DFT results

With r2SCAN, we obtain for MgPd9Zn2 (P4/mmm) a plasma frequency of 5.06 eV, a root mean square (RMS) electron velocity on the Fermi surface of 3.86 ×10⁵ m/s, a ρ0 × λ of 9.14 ×10⁻¹⁶ Ω m², a minimum unscreened plasma frequency of 4.80 eV, a largest principal value of ωp of 5.18 eV and a resistivity scaling figure of merit ρλ for the best axis of 8.90 ×10⁻¹⁶ Ω m².

With r2SCAN, we obtain for Ba2Mg15In2 (R-3m) a plasma frequency of 2.92 eV, a root mean square (RMS) electron velocity on the Fermi surface of 5.19 ×10⁵ m/s, a ρ0 × λ of 32.3 ×10⁻¹⁶ Ω m², a minimum unscreened plasma frequency of 2.74 eV, a largest principal value of ωp of 3.26 eV and a resistivity scaling figure of merit ρλ for the best axis of 27.1 ×10⁻¹⁶ Ω m².

With r2SCAN, we obtain for BaCu3S3 (Pm-3n) a plasma frequency of 2.72 eV, a root mean square (RMS) electron velocity on the Fermi surface of 4.36 ×10⁵ m/s and a ρ0 × λ of 29.2 ×10⁻¹⁶ Ω m².

Calculations on Ti4Ru3Cu (Pmmm) with r2SCAN yield a plasma frequency of 3.85 eV, a root mean square (RMS) electron velocity on the Fermi surface of 3.60 ×10⁵ m/s, a ρ0 × λ of 13.3 ×10⁻¹⁶ Ω m², a minimum unscreened plasma frequency of 3.19 eV, a largest principal value of ωp of 4.26 eV and a resistivity scaling figure of merit ρλ for the best axis of 11.5 ×10⁻¹⁶ Ω m².

Calculations on La2ZnSn (P2_1/m) with r2SCAN yield a plasma frequency of 1.60 eV, a root mean square (RMS) electron velocity on the Fermi surface of 2.27 ×10⁵ m/s, a ρ0 × λ of 47.1 ×10⁻¹⁶ Ω m², a minimum unscreened plasma frequency of 0.81 eV, a largest principal value of ωp of 2.11 eV and a resistivity scaling figure of merit ρλ for the best axis of 28.2 ×10⁻¹⁶ Ω m².

Calculations on InGa2Te4 (P-42m) with r2SCAN+rVV10 yield a plasma frequency of 3.17 eV, a root mean square (RMS) electron velocity on the Fermi surface of 5.85 ×10⁵ m/s, a ρ0 × λ of 29.8 ×10⁻¹⁶ Ω m², a minimum unscreened plasma frequency of 2.25 eV, a largest principal value of ωp of 3.55 eV and a resistivity scaling figure of merit ρλ for the best axis of 24.7 ×10⁻¹⁶ Ω m².

With r2SCAN, we obtain for PtCu2Au8 (C2/m) a plasma frequency of 7.09 eV, a root mean square (RMS) electron velocity on the Fermi surface of 10.2 ×10⁵ m/s, a ρ0 × λ of 10.3 ×10⁻¹⁶ Ω m², a minimum unscreened plasma frequency of 6.98 eV, a largest principal value of ωp of 7.18 eV and a resistivity scaling figure of merit ρλ for the best axis of 10.1 ×10⁻¹⁶ Ω m².

Calculations on Cr(SO4)2 (C2/m) with r2SCAN+U+rVV10 yield a plasma frequency of 0.95 eV, a root mean square (RMS) electron velocity on the Fermi surface of 1.55 ×10⁵ m/s, a ρ0 × λ of 96.3 ×10⁻¹⁶ Ω m², a minimum unscreened plasma frequency of 0.26 eV, a largest principal value of ωp of 1.60 eV and a resistivity scaling figure of merit ρλ for the best axis of 36.6 ×10⁻¹⁶ Ω m².